Calculated properties

According to r2SCAN, an In atom (bonded to 5 O; to 6 O without the defect; 2.31 Å from the defect) at an O vacancy holding one H (charge -1; as H on metal; the missing O was bonded to 2 In and 1 Ga; nearest metals Zn at 1.6 Å, Ga at 1.7 Å, In at 2.3 Å, In at 2.5 Å and In at 3.7 Å) in a-In–Ga–Zn–O with cation ratio In:Ga:Zn = 1:2:1 (remark: such values missed their lab check, which had only other elements; a learned potential made the glass; metals trap two of the electrons, and in HSE06 such forms are almost never as stable as charge +1; the sign means little, as η is near 1) has a quadrupole coupling constant C_Q of ¹¹⁵In of 58 MHz and a quadrupolar asymmetry parameter ηQ of 0.93.

At the HSE06 on r2SCAN geometries level, an In atom (bonded to 5 O; 3.16 Å from the defect) at interstitial H (charge +1; as a hydroxyl; nearest metals Ga at 2.4 Å, In at 2.6 Å, Zn at 2.9 Å, In at 3.1 Å and In at 3.2 Å) in a-In–Ga–Zn–O with cation ratio In:Ga:Zn = 5:1:6 (remark: such values missed their lab check, which had only other elements; a learned potential made the glass) shows a quadrupole coupling constant C_Q of ¹¹⁵In of 316 MHz.

According to LAK on r2SCAN geometries, an In atom (bonded to 5 O; 2.88 Å from the defect) at an O vacancy holding two H (charge +2; as one H on metal and a hydroxyl; the missing O was bonded to 4 In; nearest metals In at 1.9 Å, In at 2.0 Å, In at 2.4 Å, In at 2.6 Å and In at 3.3 Å) in a-InZnO (In:Zn = 2:1) (remark: such values missed their lab check, which had only other elements; a learned potential made the glass; includes a lasting rearrangement of the glass; the sign means little, as η is near 1) has a quadrupole coupling constant C_Q of ¹¹⁵In of 100 MHz.

According to LAK on r2SCAN geometries, an In atom (bonded to 6 O; 3.66 Å from the defect) at an O vacancy (charge 0; the missing O was bonded to 2 In, 1 Ga and 1 Zn; nearest metals Ga at 2.2 Å, Zn at 2.2 Å, In at 2.3 Å, In at 2.6 Å and In at 3.0 Å) in a-In–Ga–Zn–O with cation ratio In:Ga:Zn = 2:1:1 (remark: such values missed their lab check, which had only other elements; a learned potential made the glass; includes a lasting rearrangement of the glass) has a quadrupole coupling constant C_Q of ¹¹⁵In of 195 MHz.